At the MACE-MPA-0 (machine-learned potential) level, a substitutional cobalt impurity at the silicon site (Co_Si) (site 4 of 5) in C1 Si1 [P3m1, no. 156] (substituted fraction x = 1/20) shows a substitution energy E_sub of 3.04 eV. According to MS1, a substitutional tungsten impurity at the tantalum site (W_Ta) in Ir3 La2 Si4 Ta1 [P-4m2, no. 115] (substituted fraction x = 1/4) (remark: doubtful: it includes the strain energy of another functional's geometry) has a substitution energy E_sub of 0.82 eV. At the DFT (r2SCAN) level, a substitutional tellurium impurity at the selenium site (Te_Se) (3-fold site) in Ga1 Mo4 Se8 [I-4m2, no. 119] (substituted fraction x = 1/16) (remark: doubtful: the cells may differ in a second way, such as a distortion that only some of them made, so their differences needn't come from the stated change) shows a substitution energy E_sub of 0.80 eV. According to DFT (LDA), a substitutional silicon impurity at the arsenic site (Si_As) (site 1 of 6) in As6 Ga5 In2 P1 [Cm, no. 8] (substituted fraction x = 1/18) (remark: doubtful: it includes the strain energy of another functional's geometry) has a substitution energy E_sub of 1.16 eV. According to DFT (LDA), a substitutional calcium impurity at the tin site (Ca_Sn) in Ru1 Sn2 [I4/mcm, no. 140] (substituted fraction x = 1/16) (remark: doubtful: it includes the strain energy of another functional's geometry) has a substitution energy E_sub of -0.38 eV. According to DFT (r2SCAN), Rh substituting for Co (next to 8 Co, 2 Ta and 2 Ti) in Ti2TaCo7Pt2 [P2/m] (1 in 14) has a substitution energy E_sub of -0.73 eV. At the rVV10 level, Ta substituting for Nb in Zr3NbTe8 [R-3m] (1 in 4) shows a substitution energy E_sub of 0.27 eV. According to r²SCAN+SOC, Nb substituting for Ti (next to 8 Al and 4 Ti) in Ti3InAl2 [P4/mmm] (1 in 12) has a substitution energy E_sub of 0.09 eV. According to r²SCAN+rVV10, a substitutional iodine impurity at the sulfur site (I_S) (next to 3 W) in Mo1 S2 Te2 W1 [P21/m, no. 11] (substituted fraction x = 1/8) has a substitution energy E_sub of 0.85 eV. According to DFT (LDA), a substitutional lead impurity at the magnesium site (Pb_Mg) in Ba4 Mg3 [Cmmm, no. 65] (substituted fraction x = 1/12) (remark: doubtful: it includes the strain energy of another functional's geometry) has a substitution energy E_sub of -1.19 eV. At the r²SCAN+rVV10 level, a substitutional strontium impurity at the lanthanum site (Sr_La) in Au1 La1 Pb1 [Cmc21, no. 36] (substituted fraction x = 1/8) (remark: doubtful: it includes the strain energy of another functional's geometry) shows a substitution energy E_sub of 0.44 eV. At the hybrid DFT (HSE06) level, a substitutional cerium impurity at the tungsten site (Ce_W) in hexagonal WSi2 [P6222, no. 180] (substituted fraction x = 1/9) shows a substitution energy E_sub of 2.36 eV. At the optPBE-vdW level, Sn substituting for Pd (next to 2 Pd and 8 Ti) in Ti3Pd5 [P4/mmm] (1 in 20) (remark: doubtful: it includes the strain energy of another functional's geometry) shows a substitution energy E_sub of 0.34 eV. According to DFT (PBEsol), a substitutional molybdenum impurity at the gold site (Mo_Au) in L10 AuCu [P4/mmm, no. 123] (substituted fraction x = 1/16) has a substitution energy E_sub of 1.53 eV. According to DFT (r2SCAN), a substitutional manganese impurity at the molybdenum site (Mn_Mo) in tetragonal MoGe2 (substituted fraction x = 1/9) has a substitution energy E_sub of 1.12 eV. At the DFT (PBEsol) level, a substitutional silver impurity at the lead site (Ag_Pb) in Au2 Pb1 Y2 [P42/mnm, no. 136] (substituted fraction x = 1/8) shows a substitution energy E_sub of 0.59 eV. At the DFT (r2SCAN) level, a substitutional magnesium impurity at the tellurium site (Mg_Te) (4-fold site) in Ga2 Te5 [I4/m, no. 87] (substituted fraction x = 1/40) shows a substitution energy E_sub of -1.47 eV. According to DFT (r2SCAN), In substituting for Hg (site 4 of 4) in Hg4STe3 [R3m] (1 in 16) has a substitution energy E_sub of -0.66 eV. According to MACE-MPA-0 (machine-learned potential), a substitutional bismuth impurity at the niobium site (Bi_Nb) in In1 Nb1 O4 [P2/c, no. 13] (substituted fraction x = 1/4) has a substitution energy E_sub of 6.29 eV. According to hybrid DFT (HSE06), a substitutional platinum impurity at the palladium site (Pt_Pd) (next to 2 Cr, 8 Pd and 2 Zn) in Cr1 Pd6 Zn1 [Pmmm, no. 47] (substituted fraction x = 1/24) (remark: doubtful) has a substitution energy E_sub of -0.11 eV. According to DFT (r2SCAN), Cd substituting for Co in Ta2Co [I4/mcm] (1 in 8) has a substitution energy E_sub of 2.68 eV. At the AM05 level, a substitutional bismuth impurity at the tellurium site (Bi_Te) (next to 2 Cd and 2 Mg) in ordered Mg0.25Cd0.75Te [Amm2, no. 38] (substituted fraction x = 1/16) (remark: doubtful: it includes the strain energy of another functional's geometry) shows a substitution energy E_sub of 2.28 eV. At the HSE06+D3(BJ) level, a substitutional zinc impurity at the gold site (Zn_Au) in Au1 F2 [Cmce, no. 64] (substituted fraction x = 1/8) (remark: doubtful: it includes the strain energy of another functional's geometry) shows a substitution energy E_sub of -5.04 eV. According to DFT (r2SCAN), a substitutional scandium impurity at the barium site (Sc_Ba) (site 2 of 2) in Ba2 O3 Zn1 [C2/c, no. 15] (substituted fraction x = 1/8) has a substitution energy E_sub of 0.52 eV.